Simulation summary

hybrid DFT (HSE06) predicts that the Zn 2p3/2 core level of CdZn3Se4 (P-43m) has a core-level binding energy referenced to the VBM of 1018.23 eV.
DFT (r2SCAN) predicts that Bi 4f core-level photoemission in paraguanajuatite (Bi2Se3) (reference: bismuth, in space group 166) has a core-level binding energy referenced to the VBM of 157.63 eV, a shift in binding energy of 0.63 eV, an initial-state CLS of 0.32 eV and a screening correction to the initial-state core-level shift of 0.31 eV.
DFT (r2SCAN) predicts that Ti 2p core-level photoemission in Ba4Zr3TiO12 (I4mm) (reference: titanium, in space group 194) has a core-level binding energy referenced to the VBM of 455.60 eV, a shift in binding energy of 1.80 eV, an initial-state CLS of -0.06 eV and a screening correction to the initial-state core-level shift of 1.85 eV.
hybrid DFT (HSE06) gives S 2p3/2 core-level photoemission in Sr2ScAlS5 (Cmc21) a core-level binding energy referenced to the VBM of 159.65 eV.
DFT (r2SCAN) gives Y 3d core-level photoemission in rhombohedral YOF (R-3m) (reference: yttrium, in space group 194) a core-level binding energy referenced to the VBM of 155.12 eV, a shift in binding energy of -0.68 eV, an initial-state CLS of -3.33 eV and a screening correction to the initial-state core-level shift of 2.65 eV.
hybrid DFT (HSE06) predicts that Sn 3d5/2 core-level photoemission in 1T-SnSe2 (P-3m1) has a core-level binding energy referenced to the VBM of 482.43 eV.
DFT (r2SCAN) predicts that O 1s core-level photoemission in gamma-SeO2 (reference: IrO2, in space group 136) has a core-level binding energy referenced to the VBM of 528.91 eV, a shift in binding energy of -1.09 eV, an initial-state CLS of -2.58 eV and a screening correction to the initial-state core-level shift of 1.49 eV.
hybrid DFT (HSE06) predicts that the Fe 2p3/2 core level of RbFe2Te3 (Cmcm) has a core-level binding energy referenced to the VBM of 706.11 eV.
hybrid DFT (HSE06) predicts that O 1s core-level photoemission in ferroelectric LiTaO3 has a core-level binding energy referenced to the VBM of 526.26 eV.
DFT (r2SCAN) gives S 2p core-level photoemission in W3MoS8 (P-6m2) (reference: 2H-TaS2, in space group 194) a core-level binding energy referenced to the VBM of 162.05 eV, a shift in binding energy of 1.24 eV, an initial-state CLS of 0.91 eV and a screening correction to the initial-state core-level shift of 0.33 eV.
hybrid DFT (HSE06) predicts that the V 2p3/2 core level of VMoO5 (P4/n) has a core-level binding energy referenced to the VBM of 513.81 eV.
DFT (r2SCAN) predicts that O 1s core-level photoemission in La3YO6 (R-3) (reference: IrO2, in space group 136) has a core-level binding energy referenced to the VBM of 527.23 eV, a shift in binding energy of -2.77 eV, an initial-state CLS of -4.16 eV and a screening correction to the initial-state core-level shift of 1.39 eV.
DFT (r2SCAN) gives Zn 2p core-level photoemission in MgZn3Se4 (P-43m) (reference: zinc, in space group 194) a core-level binding energy referenced to the VBM of 1021.04 eV, a shift in binding energy of -0.76 eV, an initial-state CLS of -1.96 eV and a screening correction to the initial-state core-level shift of 1.20 eV.
hybrid DFT (HSE06) predicts that O 1s core-level photoemission in cubic ZrOS has a core-level binding energy referenced to the VBM of 527.84 eV.
DFT (r2SCAN) gives Si 2p core-level photoemission in SrAl2Si2O8 (C2/c) (reference: silicon, in space group 227) a core-level binding energy referenced to the VBM of 99.38 eV, a shift in binding energy of 0.59 eV, an initial-state CLS of -1.99 eV and a screening correction to the initial-state core-level shift of 2.59 eV.
DFT (r2SCAN) predicts that O 1s core-level photoemission in t-LaVO4 (reference: IrO2, in space group 136) has a core-level binding energy referenced to the VBM of 527.70 eV, a shift in binding energy of -2.30 eV, an initial-state CLS of -3.63 eV and a screening correction to the initial-state core-level shift of 1.33 eV.